Cu at the Σ5 symmetric tilt grain boundary with [001] tilt axis and (210) GB plane in bcc W, solute swapped for a W atom 1.0 Å from the plane of the boundary, one per 0.90 nm² of boundary area | r²SCAN (remark: this method missed its lab check) | segregation energy from a substitutional site in bulk W (negative if bound): -0.96 eV